Simulation summary

formula & space group & system & theory & result \\
\hline
orthorhombic TiBi2 & Fddd, orthorhombic & (001) slab, slab: large & r2SCAN & ΔE_H* (r2SCAN) -0.43 eV; ΔE_N* (r2SCAN) -1.38 eV; E_ads(H) − E_ads(N) (r2SCAN) 0.96 eV \\
tetragonal Hf3Os2Hg2 & I4/mmm, tetragonal & (001) slab, slab: large & r2SCAN & ΔE_H* (r2SCAN) 0.44 eV \\
CuSbSe & Cm & (010) surface, slab: large & r2SCAN & ΔE_H* (r2SCAN) -0.19 eV; ΔE_Cl* (r2SCAN) -0.82 eV; E_ads(H) − E_ads(Cl) (r2SCAN) 0.62 eV \\
orthorhombic Ti5Pt2B8 & Immm, orthorhombic & (001) slab & r2SCAN & ΔE_H* (r2SCAN) -0.78 eV; adsorption energy of OH calculated with the r²SCAN functional -0.47 eV; ΔE(H*) − ΔE(OH*) computed with r2SCAN -0.31 eV \\
Mg2Zr3N5 & I4/mmm & (110) surface, slab: large & r2SCAN & ΔE_H* (r2SCAN) -0.05 eV \\
rhombohedral CoNi2Cu4 & R-3m, rhombohedral & (0001) slab & r2SCAN & ΔE_H* (r2SCAN) -0.31 eV; ΔE_S* (r2SCAN) -1.21 eV; E_ads(H) − E_ads(S) (r2SCAN) 0.91 eV \\
ScNbC2 & R-3m & (10-14) surface, slab: large & r2SCAN & ΔE_H* (r2SCAN) -0.81 eV; ΔE_Cl* (r2SCAN) -0.83 eV; E_ads(H) − E_ads(Cl) (r2SCAN) 0.02 eV \\
Zn6Al10B & R3m & (0001) surface, slab: large & r2SCAN & ΔE_H* (r2SCAN) -0.21 eV; ΔE_N* (r2SCAN) -2.01 eV; E_ads(H) − E_ads(N) (r2SCAN) 1.80 eV \\